First-principles data

YZnSn2 intermetallic (P4/nmm), cell and coordinates from the r²SCAN meta-GGA
functional: r2SCAN
Fermi velocity averaged over the Fermi surface: 8.54 ×10⁵ m/s

Ca5Au2 intermetallic (C2/c), r²SCAN geometry, b < c < a setting
functional: r2SCAN
Fermi velocity averaged over the Fermi surface: 3.97 ×10⁵ m/s

KNi2In9 intermetallic (P6/mmm), cell and coordinates from the r²SCAN meta-GGA
functional: LAK
Fermi velocity averaged over the Fermi surface: 7.16 ×10⁵ m/s

VCoB3 (Cmcm), r2SCAN structure, axes c < a < b
functional: HSE06
Fermi velocity averaged over the Fermi surface: 4.61 ×10⁵ m/s

beta-yttrium trialuminide (R-3m), cell and coordinates from the r²SCAN meta-GGA
functional: r2SCAN with spin–orbit coupling
Fermi velocity averaged over the Fermi surface: 6.76 ×10⁵ m/s

BaPd intermetallic (Cmcm), structure optimized with r2SCAN, axes chosen so that b > c > a
functional: HSE06
remark: this method found a gap on its coarse mesh, which may be false
Fermi velocity averaged over the Fermi surface: 5.69 ×10⁵ m/s

Zr5Pt3 (P63/mcm), r2SCAN structure
functional: r2SCAN with spin–orbit coupling
Fermi velocity averaged over the Fermi surface: 2.02 ×10⁵ m/s

Sr3In11 intermetallic (Immm), relaxed using the r2SCAN functional, a the shortest axis and c the longest
functional: HSE06
Fermi velocity averaged over the Fermi surface: 8.68 ×10⁵ m/s